crystal & symmetry & system & functional & remark & Mo self-force constant along the softest principal axis [eV/Å²] & middle eigenvalue of the on-site force-constant matrix of Mo [eV/Å²] & Mo self-force constant along the stiffest principal axis [eV/Å²] \\
\hline
wurtzite ZnO & P63mc & Mo on Zn's site, charge +4 & DFT-r2SCAN & rough, as a distortion around the defect is nearly unstable & 48.6 & 54.3 & 54.3 \\